crystal & space group & case & theory & remark & result \\
\hline
LiNb3O8 & P21/c & - & hybrid DFT (HSE06) & - & magnetic moment 0.00 μ_B/atom \\
triclinic PbAuO$_2$ & P-1 & - & vdW-DF3-opt2 & - & E$_{form}$ -0.72 eV/atom \\
orthorhombic Cu$_2$ZnSiTe$_2$Se$_2$ & Fmm2 & - & r2SCAN+rVV10 & - & ρ 5.60 g/cm^3; E$_{compound}$ − E$_{competing}$ phases 46 meV/atom; crystal binding energy relative to isolated atoms 3.45 eV/atom \\
orthorhombic Pb$_2$Cd$_3$O$_7$ & Cmc2$_1$ & - & r2SCANh & - & theoretical energy band gap 0.77 eV \\
orthorhombic La$_2$MnO$_2$Se$_2$ & Cmc2$_1$ & - & DFT (r2SCAN) & - & modulus of rigidity (G) 35 GPa; tensile modulus 92 GPa \\
cubic CuSn$_2$ & Fm-3m & - & DFT (r2SCAN) & - & E$_{form}$ 0.09 eV/atom \\
Ni3In & P63/mmc & - & DFT (r2SCAN) & - & solar absorptance of a flat surface 33 %; visible light transmission (VLT) at 10 nm film thickness 25.7 %; −ε$_1$/ε$_2$ at 555 nm 0.58; reflectance at 555 nm 63 % \\
tetragonal La$_2$Ni$_4$CuSb$_3$ & P-4m2 & (100) surface plane, without spin polarization & DFT (r2SCAN) & - & surface energy per unit area 1.21 J m-2 \\
TaCr2 & P63/mmc & (11-20) surface, no spin & DFT (r2SCAN) & - & surface energy per unit area 3.50 J m-2 \\
stannite Cu$_2$HgGeTe$_4$ & - & temperature: 300, mass of: Hg, mass: 112.4 & Boltzmann equation in r2SCAN+rVV10, with Hg's mass set to 112.4 & - & mean phonon Γ/ω at room temperature (r2SCAN BTE, atomic mass of one species altered) 2.05 %; off-diagonal share of the phonon thermal conductivity at room temperature from r2SCAN Boltzmann transport with one atomic species assigned a different mass 2.53 %; r2SCAN BTE 4ph share of heat-carrying phonon scattering at room temperature with mass substitution on one element 22.8 %; Λ$_{50}$ at room temperature (phonon BTE, r2SCAN, mass of one element changed) 80.9 nm \\
orthorhombic TiW$_2$Re & Immm & - & Meep, on r2SCAN & - & contrast for dense lines and spaces on the mask 90.1 %; mask ΔBF between two pitches 12.1 nm \\
monoclinic Bi$_3$InS$_6$ & P2$_1$/m & - & hybrid DFT (HSE06) & - & theoretical E$_g$^dir 1.87 eV \\
alpha-copper(II) orthovanadate & - & - & r2SCAN+U & - & highest Γ-point phonon frequency without LO–TO splitting 916 1/cm \\
tetragonal BaPd$_8$As$_4$ & I4/m & - & DFT (r2SCAN) & - & imaginary part of the interband dielectric function averaged over 800–2500 nm 39.9; spectrally averaged (700–1350 nm) volume-normalised absorption of a small nanosphere in water 5.2 μm² per μm³; spectrally averaged (400–700 nm) volume-normalised absorption of a small nanosphere in water 25.1 μm² per μm³ \\
delta-aluminum oxide hydroxide & Pmn2$_1$ & - & hybrid DFT (HSE06) & - & theoretical E$_g$^dir 7.90 eV \\
monoclinic Zn$_3$In$_2$Te$_6$ & C2 & - & DFT (r2SCAN) & - & E$_{form}$ -0.52 eV/atom \\
chalcopyrite silver aluminium telluride & - & - & DFT (r2SCAN) & - & lattice contribution to the thermal conductivity at room temperature, maximized over direction (Boltzmann equation, r2SCAN functional) 1.68 W/(m·K) \\
rhombohedral Ba$_2$BiNbO$_6$ & R-3 & - & r2SCAN+rVV10 & - & magnetic moment 0.00 μ_B/atom \\
monoclinic Nb$_2$NiSi$_2$ & C2/m & (31-1) surface plane, without spin polarization & DFT (r2SCAN) & - & surface energy per unit area 2.25 J m-2 \\
monoclinic CuNpS$_2$ & P2$_1$/c & - & DFT (r2SCAN) & - & maximum local moment m$_{max}$ 3.67 μB; magnetisation μ$_{0M}$ 0.59 T; energy gain of the FM state over the most stable alternative spin configuration 1 meV per magnetic atom \\
orthorhombic LaMoO$_3$ & Pnma & temperature: 300 & Boltzmann equation in r2SCAN+U & without scattering by spins & average lattice thermal conductivity at room temperature (r2SCAN+U) 5.24 W/(m·K); r2SCAN+U BTE phonon thermal conductivity κ$_{ph}$ in the direction of poorest heat conduction at room temperature 5.00 W/(m·K); κ$_{lat}$ anisotropy ratio (max/min) at room temperature from BTE calculations using r2SCAN with a Hubbard U correction 1.08 \\
hexagonal NdZnIn & P6$_3$/mmc & - & DFT (r2SCAN) & - & cell volume per atom 24.5 Å³/atom \\
triclinic La$_2$W$_2$O$_9$ & - & temperature: 300 & Boltzmann equation in PBEsol & - & average lattice thermal conductivity at room temperature from the Boltzmann transport equation (PBEsol) 1.87 W/(m·K); lattice thermal conductivity along the least conductive direction at room temperature (BTE, PBEsol) 1.39 W/(m·K); κ$_L$,max/κ$_L$,min at room temperature from the PBEsol phonon BTE 1.68; PBEsol-BTE average phonon linewidth normalized by frequency at room temperature 3.12 %; relative contribution of phonon coherences to the lattice thermal conductivity at room temperature (BTE, PBEsol) 24.05 % \\
monoclinic AgMnO$_2$ & C2/m & - & r2SCAN+U & - & phonon mean free path at 50% cumulative lattice thermal conductivity at room temperature (BTE, r2SCAN+U) 53.2 nm; four-phonon contribution to the total scattering rate of heat-carrying phonons at room temperature (BTE, r2SCAN+U) 14.9 % \\